alpha-quartz silicon(IV) oxide, hydrogen-nitrogen pair (H_{i}–N_{O}), charge -1, spin 1/2, about C1 symmetry / HSE (remark: this charge is never the stable one) / net unpaired spin on all hydrogen atoms combined: 0.28 electrons / net unpaired spin on all nitrogen atoms combined: 0.08 electrons / net unpaired spin on all oxygen atoms combined: 0.32 electrons / net unpaired spin on all silicon atoms combined: 0.32 electrons
β-Si3N4 (P63/m), Ti on Si's site next to interstitial H, charge -2, spin 1/2, about Cs symmetry / r²SCAN on HSE06 geometries / net unpaired spin on all hydrogen atoms combined: 0.01 electrons / net unpaired spin on all nitrogen atoms combined: 0.12 electrons / net unpaired spin on all silicon atoms combined: 0.06 electrons / net unpaired spin on all titanium atoms combined: 0.80 electrons
elemental silicon, hydrogen-platinum pair (H_{i}–Pt_{Si}), charge 0, spin 1/2, about Cs symmetry / HSE / net unpaired spin on all hydrogen atoms combined: 0.01 electrons / net unpaired spin on all platinum atoms combined: 0.20 electrons / net unpaired spin on all silicon atoms combined: 0.79 electrons
monoclinic hafnium dioxide (P21/c, No. 14), hydrogen-lanthanum pair (H_{i}–La_{Hf}), charge +1, spin 1/2, about C1 symmetry / r²SCAN on HSE06 geometries / net unpaired spin on all hydrogen atoms combined: 0.00 electrons / net unpaired spin on all hafnium atoms combined: -0.03 electrons / net unpaired spin on all lanthanum atoms combined: 0.03 electrons / net unpaired spin on all oxygen atoms combined: 1.00 electrons
magnesium monoxide, hydrogen-vacancy pair (H_{i}–V_{Mg}), charge 0, spin 1/2, about C4v symmetry / r²SCAN on HSE06 geometries (remark: HSE06, which gave the structure, may spread the hole too far) / net unpaired spin on all hydrogen atoms combined: 0.00 electrons / net unpaired spin on all magnesium atoms combined: -0.02 electrons / net unpaired spin on all oxygen atoms combined: 1.02 electrons
Si2N2O (Cmc21), P on Si's site next to interstitial H, charge -1, spin 1/2, about C1 symmetry / DD-PBE0 on HSE06 geometries (remark: this charge is never the stable one) / net unpaired spin on all hydrogen atoms combined: 0.00 electrons / net unpaired spin on all nitrogen atoms combined: 0.20 electrons / net unpaired spin on all oxygen atoms combined: 0.08 electrons / net unpaired spin on all phosphorus atoms combined: 0.68 electrons / net unpaired spin on all silicon atoms combined: 0.04 electrons
bixbyite In2O3 (Ia-3), vacancy of In next to interstitial H, charge -1, spin 1/2, on the In site with 6 O at a mean 2.19 Å, about C1 symmetry / HSE (remark: this charge is never the stable one) / net unpaired spin on all hydrogen atoms combined: 0.00 electrons / net unpaired spin on all indium atoms combined: -0.02 electrons / net unpaired spin on all oxygen atoms combined: 1.02 electrons
monoclinic ZrO2 (P21/c), interstitial H, charge 0, spin 1/2, about C1 symmetry / HSE (remark: this charge is never the stable one) / net unpaired spin on all hydrogen atoms combined: 0.01 electrons / net unpaired spin on all oxygen atoms combined: 0.30 electrons / net unpaired spin on all zirconium atoms combined: 0.69 electrons
hafnium(IV) silicate (I41/amd, No. 141), hydrogen-vacancy pair (H_{i}–V_{Hf}), charge 0, spin 1/2, about C1 symmetry / DD-PBE0 on HSE06 geometries (remark: this charge is never the stable one) / net unpaired spin on all hydrogen atoms combined: 0.00 electrons / net unpaired spin on all hafnium atoms combined: -0.01 electrons / net unpaired spin on all oxygen atoms combined: 1.01 electrons / net unpaired spin on all silicon atoms combined: -0.01 electrons
wurtzite ZnO (P63mc), N on O's site next to interstitial H, charge +1, spin 1/2, about Cs symmetry / r²SCAN on HSE06 geometries / net unpaired spin on all hydrogen atoms combined: 0.04 electrons / net unpaired spin on all nitrogen atoms combined: 0.62 electrons / net unpaired spin on all oxygen atoms combined: 0.24 electrons / net unpaired spin on all zinc atoms combined: 0.10 electrons
A-type lanthanum(III) oxide, hydrogen-hydrogen pair (H_{i}–H_{i}), charge -1, spin 1/2, about C2 symmetry / DD-PBE0 on HSE06 geometries (remark: this charge is never the stable one) / net unpaired spin on all hydrogen atoms combined: 0.65 electrons / net unpaired spin on all lanthanum atoms combined: 0.00 electrons / net unpaired spin on all oxygen atoms combined: 0.35 electrons
ordered Hf0.5Zr0.5O2 (Pc, No. 7), hydrogen-hydrogen pair (H_{i}–H_{i}), polar orthorhombic phase, Hf and Zr in alternate (001) planes, charge -1, spin 1/2, about C1 symmetry / PBEsol on HSE06 geometries (remark: this charge is never the stable one) / net unpaired spin on all hydrogen atoms combined: 0.27 electrons / net unpaired spin on all hafnium atoms combined: 0.06 electrons / net unpaired spin on all oxygen atoms combined: 0.22 electrons / net unpaired spin on all zirconium atoms combined: 0.46 electrons
tetragonal strontium titanium oxide (I4/mcm, No. 140), hydrogen-vacancy pair (H_{i}–V_{Sr}), charge 0, spin 1/2, about C1 symmetry / r²SCAN on HSE06 geometries (remark: this charge is never the stable one; some of the distortion may be the host's own) / net unpaired spin on all hydrogen atoms combined: 0.00 electrons / net unpaired spin on all oxygen atoms combined: 1.09 electrons / net unpaired spin on all strontium atoms combined: -0.01 electrons / net unpaired spin on all titanium atoms combined: -0.08 electrons
bixbyite yttrium(III) oxide, hydrogen interstitial defect, charge 0, spin 1/2, about C3 symmetry / r²SCAN on HSE06 geometries (remark: this charge is never the stable one) / net unpaired spin on all hydrogen atoms combined: 0.58 electrons / net unpaired spin on all oxygen atoms combined: 0.41 electrons / net unpaired spin on all yttrium atoms combined: 0.00 electrons